Within PET-OMat-S (machine-learned potential), the (010) surface of Cu2TeSe3 in Cc (5.7 Å film) is found to have a surface formation energy of 0.14 J/m^2. Within LDA, the (010) face of scandium(III) telluride in P21/m, monoclinic (slab thickness = 4.1 Å) (remark: doubtful: it includes the strain energy of another functional's geometry) is found to have a surface formation energy of 0.53 J/m^2. The (110) surface of CaPb in P4/mmm (5.0 Å film) was studied in r2SCAN, where its surface formation energy equals 0.49 J/m^2. The (010) face of ordered PbS0.25Se0.75 in C2/m, monoclinic (slab thickness = 4.3 Å) was studied in HSE06, where its surface formation energy equals 0.18 J/m^2. Within EAM (force field), the (110) surface of TiW4 in I4/m (14.9 Å film) is found to have a surface formation energy of 3.17 J/m^2. Within r2SCAN, the (10-10) face of Y3IrAg2 in P-3m1, trigonal (slab thickness = 12.8 Å) is found to have a surface formation energy of 1.14 J/m^2. The (11-20) face of MnFe2Co in P-6m2, hexagonal (slab thickness = 7.3 Å) was studied in r2SCAN (remark: doubtful), where its surface formation energy equals 1.60 J/m^2. Within PBEsol, the (11-20) face of IrRhCoNi in R3m, rhombohedral (slab thickness = 3.9 Å) is found to have a surface formation energy of 2.85 J/m^2. Within HISS, the (100) face of Mo2RuNi in I4/mmm, tetragonal (slab thickness = 5.7 Å) (remark: doubtful: it includes the strain energy of another functional's geometry) is found to have a surface formation energy of 3.38 J/m^2. The (110) face of Pt4Pd4Zn in I4/mmm, tetragonal (slab thickness = 11.6 Å) was studied in PET-OMat-S (machine-learned potential), where its surface formation energy equals 1.57 J/m^2. Within PET-OMat-S (machine-learned potential), the (010) face of TcP3 in Pnma, orthorhombic (slab thickness = 4.6 Å) is found to have a surface formation energy of 1.46 J/m^2. The (111) face of Ca8Rh in Fm-3m, cubic (slab thickness = 12.7 Å) was studied in PBEsol, where its surface formation energy equals 0.44 J/m^2. Within LDA, the (100) face of Ta3NbV in C2/m, monoclinic (slab thickness = 13.2 Å) (remark: doubtful: it includes the strain energy of another functional's geometry) is found to have a surface formation energy of 3.10 J/m^2. Within r2SCAN, the (11-20) face of RhCoPt2 in R-3m, rhombohedral (slab thickness = 6.7 Å) (remark: doubtful) is found to have a surface formation energy of 2.13 J/m^2. The (100) surface of TiCo4Ge6 in I-42m (9.1 Å film) was studied in HSE06 (remark: doubtful: it includes the strain energy of another functional's geometry), where its surface formation energy equals 1.10 J/m^2. Within MACE-MPA-0 (machine-learned potential), the (100) surface of LaFeCoB2 in I-4m2 (7.3 Å film) is found to have a surface formation energy of 1.99 J/m^2.